DD-RSH-CAM run on Si2CN4 (Aea2, orthorhombic), Sn substituting for C (Sn_C) (remark: this charge state isn't settled) finished: distance from the Sn atom to its nearest neighbour, N (charge 0) = 1.83 Å, displacement of the Sn atom from the lattice site (charge 0) = 0.45 Å, distance from the Sn atom to its nearest neighbour, N (charge -1) = 1.91 Å, displacement of the Sn atom from the lattice site (charge -1) = 0.81 Å, distance from the Sn atom to its nearest neighbour, N (charge -2) = 1.96 Å, displacement of the Sn atom from the lattice site (charge -2) = 1.42 Å